Simulation summary

Within LAK on r2SCAN geometries, an O atom (bonded to 4 Ga; 2.66 Å from the defect) at an O vacancy holding two H (charge 0; as two H on metals; the missing O was bonded to 3 Ga; nearest metals Ga at 1.7 Å, Ga at 1.9 Å, Ga at 2.1 Å, Ga at 2.9 Å and Ga at 3.2 Å) in Ga2O3 (amorphous) (remark: such values missed their lab check; a learned potential made the glass) is found to have a ¹⁷O NMR quadrupolar coupling parameter C_Q of 3.15 MHz.

The ligand transfer O* + Hhfac → O-H* + hfac*, which hands hfac to a top Al atom (originally bonded to 3 O) on clean α-Al2O3(0001) (1.37 nm² cell) was studied in r2SCAN+rVV10, where its r(O–Al) for the newly formed bond, product equals 2.23 angstrom and its r(H–O) for the newly formed bond, product equals 0.99 angstrom.

Within r2SCAN, As at a substitutional site (As(Mo)) in Mo (#229) is found to have a relaxation volume in a 216-site supercell of -1.6 Å³, a shortest defect–Mo distance of 2.75 angstrom and a Q_Bader(As), defect atom of -0.84 e.

An Al–H defect pair (Al(Y)–H(i)) in bixbyite Y2O3 (in its lowest form at each charge) was studied in HSE06 (remark: the supercell may bias an open shell's anisotropy; not checked against measurements), where its defect level E(+2/+1) − Ev, hydrostatic strain with ΔV/V₀ = -1.5% equals 0.607 eV, its defect level E(+2/+1) − Ev, hydrostatic strain with ΔV/V₀ = +1.5% equals 0.690 eV, its Ev-referenced +2/+1 charge-state transition energy at -2% biaxial strain in the (001) plane, most favourable orientation equals 0.572 eV, its Ev-referenced +2/+1 charge-state transition energy at +2% biaxial strain in the (001) plane, most favourable orientation equals 0.702 eV, its CTL (+2/+1) from the valence band edge at -1% strain, [110] uniaxial loading, most favourable orientation equals 0.640 eV and its CTL (+2/+1) from the valence band edge at +1% strain, [110] uniaxial loading, most favourable orientation equals 0.673 eV.